The band of the O-H stretch of hydrogen-bonded OH bonded to two Al (one mode per cell) at the reacting site before the step O-H* + SiMe3Cl → O-SiMe3* + HCl on hydroxylated α-Al2O3(0001), with 15.3 bridging OH per nm² (1.4 nm² cell) was studied in r2SCAN+rVV10 (remark: not checked against measurements), where its IR intensity per cell from the dynamic dipole normal to the surface equals 0.3 km/mol. Within DFT (PBEsol), the band of the antisymmetric N-H stretch of NH2 bonded to Si (the lower in wavenumber of 2 such; 2 modes per cell) on amorphous Si3N4 with 4.3 NH2 and 4.3 NH per nm² (1.2 nm² cell) (remark: not checked against measurements; one small patch, and a learned potential made the glass; rough, from few k-points) is found to have a sum of the two in-plane components of the infrared intensity per cell of 28 km/mol. The band of the Ge-H stretch of GeH bonded to two Si (one mode per cell) at the reacting site after the step Cl* + H* → HCl(g) (with both atoms from the first of two neighbouring top atoms that aren't dimerised (SiH-Cl and GeH-H); each site atom also has an outer H) on otherwise H-terminated Si(001)-2×1 (2.4 nm² cell) was studied in r2SCAN+rVV10 (remark: not checked against measurements; this method's intensities are noisy on Si and Ge, and weak ones by twofold or more; the product may have lower forms), where its IR intensity per cell from the dynamic dipole normal to the surface equals 25 km/mol. Within r2SCAN+rVV10, the band of the rock of CH3 bonded to C (2 modes per cell) at the reacting site after the step O-H* + Ru(EtCp)(dmpd) → O-Ru(EtCp)* + Hdmpd (dmpd = 2,4-dimethylpentadienyl) on low-cristobalite SiO₂(101) (single-silanol coverage: 4.9 nm⁻²) (1.6 nm² cell) (remark: not checked against measurements; the product may have lower forms) is found to have an IR intensity per cell from the dynamic dipole normal to the surface of 0.1 km/mol. The band of the bend of GeH bonded to three Ge (the higher in wavenumber of 2 such; one mode per cell) at the reacting site after the step O-H* + Hf(NMe2)4 → O-Hf(NMe2)3* + HNMe2 on Ge(100)-(2×1):H,OH (one of each per dimer, OH at the same end of every dimer in a row) (1.3 nm² cell) was studied in DFT (PBEsol) (remark: not checked against measurements; the product may have lower forms; rough, from few k-points), where its sum of the two in-plane components of the infrared intensity per cell equals 670 km/mol. Within r2SCAN+rVV10, the band of the bend of NH bonded to Al and Mo (mixed with the antisymmetric Mo-O stretch of O bonded to Mo; one mode per cell) at the reacting site after the step N-H* + MoO2Cl2 → N-MoO2Cl* + HCl on saturated AlN(101̄0) with one Al–NH₂ bond per topmost Al and one N–H bond per topmost N (0.9 nm² cell) (remark: not checked against measurements; the product may have lower forms) is found to have an IR intensity per cell from the dynamic dipole normal to the surface of 100 km/mol.